Calculated properties

DFT-HSE06 run on O vacancy with added 2 F near the interface of SiO2 on relaxed Si0.5Ge0.5(001), d_int = 0.0 Å (in a-SiO2, from interface #1) (remark: one site in one model; not checked against measurements) finished: binding energy (positive if bound) relative to 2 separate atoms of interstitial F 8.8 Å into the Si0.5Ge0.5 (Fermi level at the VBM of Si0.5Ge0.5) = 3.39 eV, binding energy (positive if bound) relative to 2 separate atoms of interstitial F 8.8 Å into the Si0.5Ge0.5 (Fermi level at mid-gap of Si0.5Ge0.5) = 4.31 eV, binding energy (positive if bound) relative to 2 separate atoms of interstitial F 8.8 Å into the Si0.5Ge0.5 (Fermi level at the CBM of Si0.5Ge0.5) = 3.47 eV